wurtzite GaN, vacancy–fluorine defect pair (Vac_Ga–F_i), charge -1, spin 1/2, about C1 symmetry, nucleus: Ga with 4 N at 1.93 to 1.95 Å, 1.93 Å from the atom with the most spin | DD-PBE0 on HSE06 geometries (remark: the isotropic part lacks core polarization) | gallium-69 contact hyperfine constant -91.3 MHz | b(⁶⁹Ga) (axial hf term, A∥ = a + 2b) 3.24 MHz
beta-Ga2O3 (C2/m, #12), manganese at the gallium position (MnGa), charge 0, spin 2, on the Ga site with 6 O at a mean 2.00 Å, about C1 symmetry, nucleus: Ga with 4 O at 1.81 to 1.87 Å, 3.35 Å from the atom with the most spin | PBEsol on HSE06 geometries (remark: the isotropic part lacks core polarization) | gallium-69 contact hyperfine constant 14.3 MHz | b(⁶⁹Ga) (axial hf term, A∥ = a + 2b) 0.64 MHz
ZnGaInO4 (P2/m, #10), sulfur at the oxygen position (SO), Ga and Zn ordered in rows, charge +1, spin 1/2, on the O site with 2 Ga and 2 Zn at a mean 2.03 Å, about Cs symmetry, nucleus: Ga with 3 O at 1.82 to 1.89 Å and 1 S at 2.25 Å, 2.25 Å from the atom with the most spin, mean of 2 alike | DD-PBE0 on HSE06 geometries (remark: this charge is never the stable one; the isotropic part lacks core polarization) | gallium-69 contact hyperfine constant -36.0 MHz | b(⁶⁹Ga) (axial hf term, A∥ = a + 2b) -1.14 MHz